crystal, functional, result
oxygen adsorbed on Ir(111) strained by +4.5%, the mean of r2SCAN and BEEF-vdW, adsorption energy of atomic oxygen at 1/4 monolayer coverage -2.06 eV; ΔΦ at 1/4 ML -0.03 eV; O–surface stretching frequency at 1/4 ML 397 cm^-1; energy of interchanging the first and second layers of the O-covered surface 0.00 eV/atom
chemisorbed O on 1 ML Rh/Ru(0001) strained by +3%, PET-MAD (a learned potential), adsorption energy of atomic oxygen at 1/4 monolayer coverage -2.96 eV; differential O chemisorption energy (1/4 → 1/2 ML) -2.47 eV; adsorption energy of oxygen on increasing the coverage from 1/2 to 1 ML -1.73 eV; O–surface stretching frequency at 1/4 ML 451 cm^-1